DFT results

InGaZnO4 (amorphous, quench rate = 3 K/ps), Ga atom (bonded to 4 O; 3.08 Å from the defect) at interstitial H (charge -1; as H on metal; nearest metals Ga at 1.6 Å, Zn at 2.0 Å, Zn at 2.4 Å, Ga at 3.1 Å and Zn at 3.1 Å) / HSE06 on r2SCAN geometries (remark: such values missed their lab check; a learned potential made the glass; usually not the lowest form at this charge) / ⁷¹Ga quadrupole coupling C_Q (eQV_zz/h): 19.5 MHz
a-Ga2O3, Ga atom (bonded to 4 O at 1.84 to 1.87 Å), pristine, quenched model 3 / LAK on r2SCAN geometries (remark: such values missed their lab check; a learned potential made the glass; the sign means little, as η is near 1) / ⁷¹Ga quadrupole coupling C_Q (eQV_zz/h): 9.6 MHz
amorphous mixed oxide of indium, gallium and zinc in the atomic proportions 1:1:2, Ga atom (bonded to 5 O; 3.22 Å from the defect) at interstitial H (charge -1; as H on metal; nearest metals Zn at 1.7 Å, Zn at 1.7 Å, Ga at 2.5 Å, Zn at 3.0 Å and Ga at 3.2 Å) / HSE06 on r2SCAN geometries (remark: such values missed their lab check; a learned potential made the glass; usually not the lowest form at this charge) / ⁷¹Ga quadrupole coupling C_Q (eQV_zz/h): -9.5 MHz
amorphous mixed oxide of indium, gallium and zinc in the atomic proportions 1:3:2, Ga atom (with a share of the trapped electrons; neighbours O at 1.87, 1.89 and 1.94 Å; nearest metal Ga at 2.48 Å; 1.52 Å from the defect) at an O vacancy holding one H (charge -1; as H on metal; the missing O was bonded to 1 In and 2 Ga; nearest metals Ga at 1.5 Å, Ga at 1.7 Å, In at 2.7 Å, Zn at 3.1 Å and In at 3.5 Å) / HSE06 on r2SCAN geometries (remark: such values missed their lab check; a learned potential made the glass; metals trap two of the electrons, and in HSE06 such forms are almost never as stable as charge +1) / ⁷¹Ga quadrupole coupling C_Q (eQV_zz/h): 27.8 MHz / quadrupolar asymmetry: 0.83
amorphous In-Ga oxide (In:Ga = 1:1), Ga atom (bonded to 3 O and 1 H; to 4 O without the defect; 1.72 Å from the defect) at an O vacancy holding two H (charge +2; as one H on metal and a hydroxyl; the missing O was bonded to 1 In and 2 Ga; nearest metals Ga at 1.8 Å, Ga at 1.9 Å, In at 2.4 Å, Ga at 3.4 Å and In at 3.8 Å) / r2SCAN (remark: such values missed their lab check; a learned potential made the glass) / ⁷¹Ga quadrupole coupling C_Q (eQV_zz/h): -29.9 MHz / quadrupolar asymmetry: 0.63
amorphous mixed oxide of indium, gallium and zinc in the atomic proportions 1:4:1, Ga atom (neighbours O at 1.83, 1.83, 1.85 and 1.91 Å; nearest metal In at 3.00 Å; 2.47 Å from the defect) at interstitial H (charge +1; as a hydroxyl; nearest metals Ga at 2.3 Å, Zn at 2.5 Å, Ga at 2.5 Å, Ga at 2.5 Å and Zn at 2.8 Å) / r2SCAN (remark: such values missed their lab check; a learned potential made the glass) / ⁷¹Ga quadrupole coupling C_Q (eQV_zz/h): 26.6 MHz / quadrupolar asymmetry: 0.59
amorphous In-Ga-Zn oxide (In:Ga:Zn = 1:2:1), Ga atom (bonded to 5 O; 3.86 Å from the defect) at an O vacancy holding two H (charge +2; as one H on metal and a hydroxyl; the missing O was bonded to 2 In, 1 Ga and 1 Zn; nearest metals Zn at 2.0 Å, Ga at 2.1 Å, In at 2.5 Å, In at 2.9 Å and Ga at 3.2 Å) / LAK on r2SCAN geometries (remark: such values missed their lab check; a learned potential made the glass) / ⁷¹Ga quadrupole coupling C_Q (eQV_zz/h): -12.3 MHz
amorphous In-Ga mixed oxide with a molar In-to-Ga ratio of 2:1, Ga atom (bonded to 4 O; 2.44 Å from the defect) at interstitial H (charge -1; as a hydroxyl; nearest metals Ga at 2.4 Å, In at 2.4 Å, Ga at 2.4 Å, In at 2.7 Å and Ga at 2.7 Å) / HSE06 on r2SCAN geometries (remark: such values missed their lab check; a learned potential made the glass; the structure isn't a minimum in HSE06; metals trap two of the electrons, and in HSE06 such forms are almost never as stable as charge +1) / ⁷¹Ga quadrupole coupling C_Q (eQV_zz/h): 30.4 MHz
amorphous Ga-Zn oxide (Ga:Zn = 1:1), Ga atom (bonded to 4 O at 1.83 to 1.95 Å), defect-free, quenched sample 1 / r2SCAN (remark: such values missed their lab check; a learned potential made the glass) / ⁷¹Ga quadrupole coupling C_Q (eQV_zz/h): -18.3 MHz / quadrupolar asymmetry: 0.86
amorphous In-Ga-Zn oxide (In:Ga:Zn = 4:2:3), Ga atom (bonded to 4 O at 1.80 to 1.89 Å) (the higher in coupling of 2 such), defect-free, quenched sample 2 / r2SCAN with semicore states (remark: such values missed their lab check; a learned potential made the glass) / ⁷¹Ga quadrupole coupling C_Q (eQV_zz/h): 17.9 MHz
amorphous Ga-Zn mixed oxide with a molar Ga-to-Zn ratio of 2:1, Ga atom (bonded to 4 O at 1.83 to 1.85 Å), pristine, quenched model 2 / r2SCAN (remark: such values missed their lab check; a learned potential made the glass) / ⁷¹Ga quadrupole coupling C_Q (eQV_zz/h): 9.4 MHz / quadrupolar asymmetry: 0.80
amorphous In-Ga-Zn oxide (In:Ga:Zn = 5:1:6), Ga atom (bonded to 4 O; 3.73 Å from the defect) at interstitial H (charge -1; as H on metal; nearest metals Zn at 1.6 Å, In at 2.0 Å, Zn at 3.0 Å, Ga at 3.1 Å and Zn at 3.2 Å) / LAK on r2SCAN geometries (remark: such values missed their lab check; a learned potential made the glass; usually not the lowest form at this charge) / ⁷¹Ga quadrupole coupling C_Q (eQV_zz/h): 22.5 MHz